crystal	symmetry	case	functional	remark	result
beta1-NiZn	P4/mmm, tetragonal	-	r2SCAN+rVV10	-	net magnetic moment 0.0 μB per atom
As$_4$GeTe$_7$	P$\bar{3}$m1, trigonal	-	r2SCAN+D4	-	volume 28 Å³ per atom
Al$_2$N$_3$Zr	Immm, orthorhombic	-	r2SCAN	-	net magnetic moment 0.0 μB per atom
Mg$_2$MoO$_5$	P$\bar{1}$, triclinic	-	r2SCAN	-	net magnetic moment 0.0 μB per atom
NiPd$_6$TeTi	I4/mmm, tetragonal	-	r2SCAN	the magnetic order is undecided	net magnetic moment 0.2 μB per atom
Pt$_3$Sc$_2$Si$_2$	Pbam, orthorhombic	start: r²SCAN	G0W0@r2SCAN	-	quasiparticle weight Z at the Fermi level by G0W0 from r2SCAN 0.71; narrowing of the bands at the Fermi level by G0W0 from r2SCAN -14 %; occupied bandwidth by G0W0 from r2SCAN 8.09 eV
Ba$_3$O$_{12}$SrV$_2$W$_2$	R$\bar{3}$, rhombohedral	-	r2SCANh	-	formation energy -2.9 eV per atom
Ti13Ga3B20	P-6m2	-	r2SCAN	-	volume 10 Å³ per atom